Calculated properties

H1 Sb1 Sr1 Zn1 (space group P4/nmm) by DFT-r2SCAN → DOS at EF 0.016 per eV per atom
Bi2 Ga1 In4 (space group Cmmm) by r2SCAN+rVV10 → DOS at EF 0.44 per eV per atom
Ag2 Ba6 N1 Pd1 (space group P21/c) by DFT-r2SCAN → DOS at EF 0.71 per eV per atom
Al2 Y1 (space group P63/mmc) by DFT-r2SCAN → DOS at EF 0.60 per eV per atom
Al1 B2 Ti2 (space group Cmmm) by DFT-r2SCAN → DOS at EF 0.33 per eV per atom
In1 La12 Ni5 (space group Immm) by DFT-r2SCAN → DOS at EF 0.89 per eV per atom
Bi1 Ge1 La1 Rh2 (space group P4/nmm) by DFT-r2SCAN → DOS at EF 0.53 per eV per atom
Ge3 Hf3 Ti2 (space group P63/mcm) by DFT-r2SCAN → DOS at EF 0.43 per eV per atom
K3AuI (space group P21/m) by r2SCAN+rVV10 → DOS at EF 0.24 per eV per atom
C3 Ge3 Ta2 V4 (space group C2/c) by DFT-r2SCAN → DOS at EF 0.50 per eV per atom
Sc6CN2S3 (space group C2/m) by DFT-r2SCAN → DOS at EF 0.29 per eV per atom
Bi1 P1 Si1 (space group Pc) by r2SCAN+rVV10 → DOS at EF 0.14 per eV per atom